{"formula": "D022 TaPd3", "case": "(1 0 0)-oriented surface, 3.9 Å slab", "xc": "PBE", "surface energy per unit area [J m-2]": 1.95}
{"formula": "B11 TiCu", "case": "(1 0 0)-oriented surface, 9.4 Å slab", "xc": "PBE", "mean NN distance [Å]": 2.577, "slab thickness between the outermost nuclei [Å]": 7.708, "shortest nearest-neighbor distance [Å]": 2.541}
{"formula": "PtNiGeSi", "sg": "P2_1/m", "xc": "PET-OMat-S (machine-learned potential)", "formation energy [eV atom⁻¹]": -0.47}
{"formula": "CsKH2F4", "sg": "I422", "case": "neutral Cs vacancy, under +1.6% of biaxial strain in the (001) plane, 32-atom cell, from the pure elements", "xc": "PBEsol", "ΔE_f [eV]": 6.34}
{"formula": "GaAlAs2", "sg": "Cm", "case": "neutral vacant Ga site (site 2 of 3), relative to the pure elements, supercell of 36 atoms", "xc": "r²SCAN", "ΔE_f [eV]": 3.89}
{"formula": "ScCl3", "case": "sheet", "xc": "r²SCAN", "average two-dimensional elastic modulus E_2D [N/m]": 23.04}
{"formula": "Ga5AlAs6", "sg": "R3", "case": "neutral As-on-Al antisite, 48 atoms/cell", "xc": "r²SCAN+rVV10", "remark": "doubtful", "net magnetic moment of the simulation cell (spin only) [μ_B]": 0.000}
{"formula": "1T-nickel ditelluride", "sg": "P-3m1", "case": "neutral vacant Te site, Te-rich case, periodic cell with 27 atoms", "xc": "LDA", "ΔE_f [eV]": 1.51}